Computed values

BiScO₃ (R-3, no. 148) by r²SCAN -> formation energy -2.5 eV/atom
Lu2SnTe4 (C2/m) by r²SCAN+rVV10 -> net spin moment 0.0 μB per atom
KZnP (P6₃/mmc, no. 194) by HSE -> calculated direct band gap 1.62 eV, crystallographic density Dx 3.04 g cm⁻³, energy relative to competing phases -92 meV per atom
Cu₃MnO₄ (Pmma, no. 51) by a study of an altermagnet's splitting in HSE06 (with r²SCAN's k-mesh correction) (remark: from a coarse k-mesh) -> HSE06-calculated average altermagnetic (AM) splitting of opposite-spin bands 0.015 eV
GdPtAl2 (Cmcm) by r²SCAN (remark: the magnetic order is undecided) -> net spin moment 0.0 μB per atom
CuCrO₄ (C2/c, no. 15) by r²SCAN+U -> net spin moment 0.0 μB per atom
pyrite-type PtSb₂ by r²SCAN -> net spin moment 0.0 μB per atom
CoSi₂O₅ (P2₁, no. 4) by r²SCAN+U -> formation energy -2.6 eV/atom
CaNi₂CuIn₂ (P6/mmm, no. 191) by r²SCAN -> calculated E_gap 0.0 eV
Ni3O4 (Fd-3m) by r²SCAN+U -> crystallographic density Dx 5.84 g cm⁻³, energy relative to competing phases 40 meV per atom, D(EF) 0.39 per eV per atom
MnRh₂Se₄ (Fd-3m, no. 227), double counting: following, kelvin: 600 by PBEsol+DMFT at 600 K, paramagnetic -> PM-state E_gap (DMFT) 0.7 eV, largest long-lived local moment of the paramagnet along a single axis from dynamical mean-field theory 4.7 μB, maximum instantaneous local moment along a single axis (DMFT) 4.72 μB
Rb₂BaC₄ (P-3m1, no. 164) by r²SCAN -> crystallographic density Dx 3.16 g cm⁻³, energy relative to competing phases 221 meV per atom, atomisation energy per atom 4.73 eV/atom
Gd₃LuS₆ (Pmma, no. 51) by r²SCAN+rVV10 -> formation energy -2.4 eV/atom
MoNi₈ (P-31m, no. 162) by GGA-PBE -> mean atomic volume 11 Å³ per atom
FeCoIr₂ (Pmma, no. 51), transition: Néel by r²SCAN linear response -> molecular-field Néel point from a linear-response calculation 1604 K
LuPt₂In (C2/m, no. 12) by r²SCAN -> formation energy -1.0 eV/atom